Task: estimate the r²SCAN+rVV10 result for H2 adsorbed on a full inhibitor layer of benzenethiol (bound by PhSH → C6H5S* + ½ H2; 2.0 per nm²) on clean molybdenum (110) surface (surface cell area 1.54 nm²) (remark: includes a rearrangement of the surface).
Answer: d_min(H_molecule–Mo_surface) 1.89 Å, Δd/d0 of the molecule's most elongated H-H bond upon adsorption 15 % and net charge of the adsorbed molecule by Bader charge analysis -0.15 e

Task: estimate the r²SCAN+rVV10 result for H2 adsorbed on Si(100)-(2×1), with one H on each dimer atom, carrying the product of MoOF4 → MoOF4* (with new covalent bonds, with further changes of bonds) (surface cell area 1.18 nm²) (remark: the precursor's own reaction is doubtful).
Answer: d_min(H_molecule–Mo_surface) 2.31 Å